DFT results

tetragonal DyNbO<sub>4</sub>; r2SCAN; elongation of the equilibrium shape 1; flatness of the equilibrium shape 1.23; share of the equilibrium shape on its main form of face 32 %; mean surface energy of the equilibrium shape 1.21 J/m²; formation energy of a 5 nm particle -3.366 eV per atom; sphericity of the equilibrium shape 0.95
PbCl2 in Fm-3m; r2SCAN; calculated least direct gap 4.45 eV [measured: PbCl2 (orthorhombic, Pnma): band gap 4.88 eV (298 K)]